DFT results

Within HSE06, ZrIrCoAl [F-43m] (+2.4% biaxial strain in the (001) plane, other dimensions held) is found to have a magnetic moment of 0.25 μB/atom.
Within PET-OMat-S (machine-learned potential), BaHfBi2 [R-3m] is found to have a shear modulus (Hill average) of 23.60 GPa, a Young's modulus (Hill average) of 60.03 GPa, an elastic constant C11 of 70.04 GPa, an elastic constant C12 of 21.78 GPa, an elastic constant C13 of 35.06 GPa and an elastic constant C33 of 73.02 GPa.
KLiAg3NBr2 [R3m] was studied in HSE06, where its computed band gap equals 0.00 eV.
hexagonal-diamond germanium [P63/mmc] was studied in r2SCAN (remark: doubtful: the gap is so narrow that the bands may be crossed or inverted), where its computed smallest direct gap equals 0.071 eV.
Within LDA, Fe5S4 [I4/m] is found to have a magnetic moment of 1.36 μB/atom.
Within PBEsol, LiZr3 [P63/mmc] is found to have a lowest optical phonon at the zone centre (negative if imaginary) of -46.78 cm⁻¹.
Within r2SCAN, CdBe7S5Se3 [P3m1] (+0.5% biaxial strain in the (0001) plane) (remark: without LO-TO splitting) is found to have a highest zone-center phonon of 635 cm-1.
Within r2SCAN, PtAu3 [C2/m] (+2.4% biaxial strain in the (001) plane) (remark: doubtful: the average over energy may be far from the value at the Fermi level itself, and can even change the other way) is found to have a density of states within about 0.2 eV of the Fermi level of 0.339 states/eV per atom.
Within PBEsol, Zr4AlB7 [P-6m2] is found to have a volume of 11.0 Å³/atom.
Within PBEsol, TaPt8 [I4/mmm] (+1.6% uniaxial strain along [100]) is found to have a lowest optical phonon at the zone centre (negative if imaginary) of 84.41 cm⁻¹.
V2Cr3 [I4/mmm] was studied in r2SCAN, where its formation energy equals 0.06 eV/atom.
Within r2SCAN+D3(BJ), ordered HfTe0.75Se0.25 [I4mm] is found to have a density of states within about 0.4 eV of the Fermi level of 0.580 states/eV per atom, a highest zone-centre vibration of the computed cell of 179.9 cm⁻¹ and an energy of mixing from HfTe and HfSe in the P4/nmm structure of 14.27 meV/atom.